binary-encounter-Bethe (BEB) theory on Hartree-Fock orbitals with an ωB97M-V threshold predicts that gaseous MoMeCl2 (name: dichloro(methyl)molybdenum) (remark: not checked against measurements; Hartree-Fock's electronic state may differ from DFT's) has a total electron impact ionisation cross-section at 10 eV of 0.0994 Å², a total electron impact ionisation cross-section at 12 eV of 0.332 Å², a total electron impact ionisation cross-section at 15 eV of 1.76 Å², a total electron impact ionisation cross-section at 20 eV of 5.10 Å², a total electron impact ionisation cross-section at 30 eV of 9.44 Å² and a total electron impact ionisation cross-section at 50 eV of 12.9 Å². r2SCAN-D4//ωB97X-D3(BJ) predicts that gaseous Co(CO)2(NO) (name: dicarbonyl(nitrosyl)cobalt) (remark: not checked against measurements) has an adiabatic IP of 8.10 eV, a vertical EA of 1.58 eV, an AEA of 2.05 eV and an anion VDE of 2.44 eV. ωB97M-V with measured sublimation enthalpies predicts that the reaction Ru(cymene)(tmm)(g) + 28/3 HCHO(g) → Ru(s) + 7 C2H2(g) + 28/3 CO(g) + 37/3 H2(g) (cymene: p-cymene, tmm: trimethylenemethane) (remark: this method missed its lab check) has an enthalpy of reaction at 298 K of 15.31 eV. hybrid DFT (HSE06) predicts that wurtzite Ga0.75Sc0.25N alloyed with La at 2.08% of the cation sites (relaxed lattice parameters and positions (zero stress), one Ga35Sc12LaN48 SQS, no configurational averaging) (remark: not checked against measurements) has an a-axis lattice constant of 3.289 Å and a unit-cell parameter c of 5.222 Å. DFT (r2SCAN) predicts that H_i–V_Zn in B4 zinc(II) oxide (charge -1, Cs symmetry, local vibrational mode: the 4th highest of 5 found about its light atoms, mostly of atoms other than the defect's H, in a phonon gap) (remark: its lab check passed, but had no case like this; further local modes may be missing) has a harmonic frequency shift on replacing the defect's hydrogen with deuterium of -7.3 cm-1, a ν(H)/ν(D) (harmonic, H → D at the defect) of 1.020 and a ¹⁶O → ¹⁸O isotope shift of the harmonic frequency for an O atom 0.98 Å from the defect H atom of -12.7 cm-1. ωB97M-V//ωB97X-D3(BJ) predicts that the gas-phase dissociation RuMe2⁺ → RuMe⁺ + CH3 (remark: not checked against measurements; a ground state's spin is unsure) has a ΔE_diss(0 K) of 2.42 eV. detailed balance with unit sticking on optB88-vdW//rev-vdW-DF2 gives TaCl5 on Al-terminated Al3Ta(110) (remark: the same calculation in rev-vdW-DF2 missed its lab check on binding energies) a log10 of the desorption rate constant in s⁻¹ at 200 °C of -6.6, a log10 of the desorption rate constant in s⁻¹ at 300 °C of -2.5 and a log10 of the desorption rate constant in s⁻¹ at 400 °C of 0.4. hybrid DFT (HSE06) predicts that an undercoordinated Si atom with three Si neighbours near the interface of an Al2O3/SiO2 stack on Si(001) (0.5 Å into the Si from interface 1, the upper (001) face of Si against SiO2, Fermi level at the VBM of Si, against H2 molecules) (remark: one site in one model; not checked against measurements) has an E_form(q = +1) with respect to the H-passivated site of 1.35 eV, an E_form(q = 0) with respect to the H-passivated site of 1.19 eV and an E_form(q = -1) with respect to the H-passivated site of 1.98 eV. DFT (r2SCAN) gives C replacing O in the TaN(001)/m-HfO2(001)/TaN(001) MIM stack (mixed Hf/Ta site (2 Hf, 1 Ta), 2.2 Å from the electrode's outermost plane at interface 1, 7.5×10¹³ cm⁻²) (remark: one site in one model; only its sign was checked against measurements) a Δφ_bn (positive if EWF rises) of 0.28 eV. r2SCAN+rVV10 gives the reaction APTES → C9H22NO3Si* + H* (by N-H scission, with the H going to the surface's N; APTES = (3-aminopropyl)triethoxysilane) on bare TiN(100) (1.16 nm² cell) (remark: crowded by its periodic images) a q_B(reacting Ti, TS) from Bader charge analysis of 1.93 e and a q_B(reacting H, TS) from Bader charge analysis of 0.46 e. HSE06-D3(BJ)//r2SCAN+rVV10 gives the reaction SiMe3(NMe2) → SiMe3* + NMe2* (with further changes of bonds; SiMe3(NMe2) = (dimethylamino)trimethylsilane) on hydroxylated monoclinic HfO2(-111), with 2.3 terminal OH and 2.3 bridging OH per nm² (1.31 nm² cell) (remark: not checked against measurements; other bonds change too) a reaction energy from the separated reactants to the adsorbed products of -2.69 eV. DFT (r2SCAN) predicts that Si_i–As_Si in diamond cubic silicon (in the q = +1 charge state) (remark: such values missed their lab check; one k-point can split like atoms by about 0.3 eV; the frozen core may make Si's shifts 10 to 20% too large) has an initial-state ΔE_B(Si 2p) w.r.t. perfect crystal (one atom at r = 3.5 Å from defect center, higher-valued of 2 site types at this r) of 0.68 eV, an average change in silicon 2p binding energy from its perfect-crystal value for 2 atoms 3.7 Å from the defect center (initial-state approximation) of 0.43 eV, a Si 2p binding energy shift relative to defect-free bulk in the initial-state approximation (single atom 3.9 Å from the defect centre) of 0.42 eV, a Si 2p binding energy shift relative to defect-free bulk in the initial-state approximation (single atom 4.0 Å from the defect centre) of 0.24 eV, an average change in silicon 2p binding energy from its perfect-crystal value for 2 atoms 4.1 Å from the defect center (initial-state approximation) of 0.29 eV and an average change in silicon 2p binding energy from its perfect-crystal value for 2 atoms 4.3 Å from the defect center (initial-state approximation) of 0.35 eV. r2SCAN ΔSCF gives an O atom (of a hydroxyl; neighbours In at 2.13 Å (which has 6 O), In at 2.13 Å (5 O); H at 0.972 Å; 0.97 Å from the defect) at interstitial H (charge +1; as a hydroxyl; nearest metals In at 2.6 Å, In at 2.7 Å, Zn at 2.8 Å, Zn at 3.0 Å and In at 3.1 Å) in a-InGaZnO4 at a low density of 5.53 g/cm³ (remark: a learned potential made the glass; without the cell's charged background, about 0.2 eV higher per unit of positive charge) a XPS chemical shift ΔE_b of the O 1s level relative to its mean in the defect-free film of 1.95 eV. r2SCAN + transition-state theory with a kT/h prefactor gives a Si3≡Si• dangling bond near the HfO2/Si(001) interface (0.6 Å into the Si from interface 1, the upper (001) face of Si against HfO2, total charge 0, reaction: Si-H → bare Si + H in a nearby bond) (remark: one path at one site in one model; the same calculation in HSE06 missed its lab check) a log10 of the forward rate constant (s⁻¹) from the ZPE-corrected barrier at 125 °C of -15.1 and a log10 of the forward rate constant (s⁻¹) from the ZPE-corrected barrier at 400 °C of -3.5. DFT (r2SCAN) predicts that Mg_Al in ordered Ga0.125Al0.875N (space group Cm, No. 8) (ordered-alloy cell, site 2a, N coordination number 4, mean interatomic distance to these N atoms 1.90 Å) has a minimum Mg–N interatomic distance in charge state 0 of 1.99 Å and a Mg off-site displacement, q = 0 of 0.10 Å. r2SCAN+rVV10 gives monoclinic Hf0.5Zr0.5O2, space group P21/c, doped with lanthanum (18.8% of cation sites) and containing 4.69% compensating oxygen vacancies (relaxed lattice parameters and positions (zero stress), one Hf13Zr13La6O61 SQS, no configurational averaging) (remark: not checked against measurements) an orientationally averaged ε_∞ of 4.60. rev-vdW-DF2 predicts that a single Ge_Si defect 0.5 Å beneath the Si-terminated t-MoSi2(112) surface has a vertical position of Ge above the clean surface's outermost atoms of -0.29 Å, an off-center displacement of Ge of 0.19 Å, a distance between Ge and the closest Si atom of 2.59 Å, a distance between Ge and the closest Mo atom of 2.68 Å, an atoms-in-molecules (AIM) charge of germanium of -0.20 e and a greatest distance moved by a host atom of 0.28 Å. harmonic transition-state theory on r2SCAN+rVV10//rev-vdW-DF2 gives CH3C* → CH3* + C* on the Si/Ti-terminated C54-TiSi2(131) surface (a < b < c) (remark: the same calculation in rev-vdW-DF2 missed its lab check on barriers; the surface itself rearranges) a log10 of the forward rate constant in s⁻¹ at 200 °C of -1.1, a log10 of the forward rate constant in s⁻¹ at 300 °C of 1.5, a log10 of the forward rate constant in s⁻¹ at 400 °C of 3.4 and a log10 of the reverse rate coefficient in s⁻¹ per surface site at 300 °C, for unit coverages of the reacting species of 5.1. rev-vdW-DF2 gives the elementary step CHC(O)CF2O* + * → CHC(O)CFO* + F* on Cu(111) (remark: not checked against measurements) an energy of reaction with all species adsorbed separately of -0.45 eV. DFT (r2SCAN) gives Al substituting for Ni at the Σ5 (210)[001] symmetric tilt grain boundary in fluorite NiSi2 (substituting for Ni 1.4 Å from the boundary plane, one solute atom per 1.30 nm²) (remark: not checked against measurements) an energy change on moving the solute from a substitutional site in bulk NiSi2 to the segregation site of -1.96 eV. ωB97M-V//ωB97X-D3(BJ) gives the abstraction reaction MoOCl3 + SiH3 → MoOCl2 + SiH3Cl in the gas phase (remark: this method missed its lab check on transition metals' reaction enthalpies) a ΔH_rxn at 298 K of -149.1 kJ/mol, a Gibbs free energy change for the reaction at 100 °C and 1 bar of -147.7 kJ/mol, a Gibbs free energy change for the reaction at 200 °C and 1 bar of -147.5 kJ/mol, a Gibbs free energy change for the reaction at 300 °C and 1 bar of -147.2 kJ/mol and a Gibbs free energy change for the reaction at 400 °C and 1 bar of -147.0 kJ/mol. scalar-relativistic MP2 gives the C + La system (two neutral atoms in free space) (lowest-energy state found, with respect to the isolated atoms) (remark: not checked against measurements) an interaction energy at a separation of 0.15 Å of 10996.5 eV, an interaction energy at a separation of 0.2 Å of 6303.3 eV, an interaction energy at a separation of 0.25 Å of 3884.2 eV, an interaction energy at a separation of 0.35 Å of 1778.7 eV, an interaction energy at a separation of 0.4 Å of 1279.3 eV and an interaction energy at a separation of 0.45 Å of 934.7 eV. r2SCAN+rVV10 on rev-vdW-DF2 geometries gives single Sc atom on free-standing monolayer 1H-TaS2 with a single Ta vacancy (remark: this method missed its lab check; noisy, as this method makes the sheet falsely magnetic) a depth of the deepest binding site below the free-atom energy (positive if bound) of 10.59 eV and a ΔE at the most stable site, relative to an adatom on the defect-free sheet of -4.32 eV. LAK on r2SCAN geometries predicts that an O atom (of a hydroxyl; neighbours Ga at 2.05 Å (which has 5 O), Ga at 2.20 Å (4 O), In at 2.40 Å (7 O); H at 0.984 Å; 0.98 Å from the defect) at interstitial H (charge -1; as a hydroxyl; nearest metals Ga at 2.5 Å, Ga at 2.6 Å, Ga at 2.6 Å, Ga at 2.6 Å and In at 2.6 Å) in amorphous indium gallium zinc oxide with an atomic ratio of In:Ga:Zn = 1:2:1 (remark: such values missed their lab check; a learned potential made the glass; metals trap two of the electrons, and in HSE06 such forms are almost never as stable as charge +1; the sign means little, as η is near 1) has an electric quadrupole coupling constant C_Q of the O-17 nucleus of -4.81 MHz and an EFG asymmetry parameter η of 0.96.